First-principles data

| Compound | Symmetry | System | Method | Remark | Result |
|---|---|---|---|---|---|
| chlorinated alpha-Al₂O₃(0001), terminal Cl at 5.1 per nm² and bridging OH at 5.1 per nm² | - | reaction O-H* + SiH2Cl2 → O-SiH2Cl* + HCl (first ligand exchange), in-plane supercell area of 1.37 nm² | transition-state theory on r2SCAN+rVV10 | this method missed its lab check on barriers | log10 of the rate constant of crossing the barrier in s⁻¹ (from the adsorbed state, 300 °C) -7.1; log10 of the rate constant of crossing the barrier in s⁻¹ (from the adsorbed state, 400 °C) -4.4 |
| the reaction TiCl4* → TiCl3* + Cl* on Al-terminated Al3Ti(110) precovered with 17.1 H per nm² | - | 1.4 nm² cell | r2SCAN+rVV10//rev-vdW-DF2 | the same calculation in rev-vdW-DF2 missed its lab check on clean surfaces' barriers; the search may have missed a lower arrangement of the layer; it binds differently on the clean surface | energy of the transition state less that on the clean surface, both relative to the gas 0.57 eV |
| gas-phase dissociative ionization e⁻ + GeH3(NMe2) → GeH3 + NMe2⁺ (rearranged) + 2 e⁻ | - | - | ωB97M-V//ωB97X-D3(BJ) | not checked against measurements | thermochemical threshold energy at 0 K 8.73 eV |
| amorphous phase of In-Ga-Zn-O with 1:3:2 cation stoichiometry | - | O atom (bonded to 1 In and 2 Ga; 3.00 Å from the defect) at an O vacancy (charge 0; the missing O was bonded to 2 Ga and 1 Zn; nearest metals Ga at 1.5 Å, Ga at 1.6 Å, Zn at 1.9 Å, Ga at 3.5 Å and Zn at 3.5 Å) | DFT (r2SCAN) | such values missed their lab check; a learned potential made the glass | quadrupole coupling C_Q of ¹⁷O 5.60 MHz; field-gradient asymmetry η 0.05 |
| H at the O site in amorphous HfO₂ and amorphous SiO₂ between TiN(001) electrodes with 1.7 additional O per nm² | - | 2.1 Å from the outermost electrode plane at interface 2 (with a-SiO₂), site bonded to 1 Si and 1 Ti, 8.6×10¹³ cm⁻² | DFT-PBEsol | one site in one model | number of Bader electrons that the electrode gains from the defect 0.49; Bader charge of the H atom -0.68 e |
| 1T-hafnium(IV) sulfide | P-3m1 | K dopant on a Hf site | r2SCAN+rVV10 | - | distance from the K atom to its nearest neighbour, S (charge +1) 2.87 Å; displacement of the K atom from the lattice site (charge +1) 2.33 Å; distance from the K atom to its nearest neighbour, S (charge -1) 2.84 Å; displacement of the K atom from the lattice site (charge -1) 1.82 Å; distance from the K atom to its nearest neighbour, S (charge -3) 2.81 Å; displacement of the K atom from the lattice site (charge -3) 0.05 Å |
| Al2O3 on 4H-SiC(0001) | - | Si atom (bonded to 1 H at 1.79 Å and 4 C at 1.90 to 1.95 Å; bonded to the added H; 5.8 Å into the 4H-SiC from the interface at the Si face (0001) of 4H-SiC) at interstitial H (charge -1; 5.2 Å into the 4H-SiC from the interface at the Si face (0001) of 4H-SiC) in a stack | PBEsol ΔSCF on HSE06 geometries | atoms' shifts narrowly missed their lab check; one small model of the interface; the frozen core made Si's shifts 12% too large in test molecules | core-level Si 2p binding-energy shift (relative to the mean line inside the 4H-SiC without the defect) -0.49 eV; initial-state part of the Si 2p shift (relative to the mean line inside the 4H-SiC without the defect) -0.42 eV; final-state (screening) part of the Si 2p shift (relative to the mean line inside the 4H-SiC without the defect) -0.07 eV |
| wurtzite AlN with Mg on 25% of the cation sites and Zr on 25% of the cation sites, with the dopants confined to every second basal plane | - | stress-free, Al24Mg12Zr12N48 cell, uniform polarization reversal through the layered hexagonal structure | DFT (LDA) | the same calculation in r2SCAN+rVV10 missed its lab check; real films switch at far lower fields | intrinsic coercive field from the path's steepest slope (forward) 7.4 MV/cm; intrinsic coercive field from the path's steepest slope (backward) 7.4 MV/cm |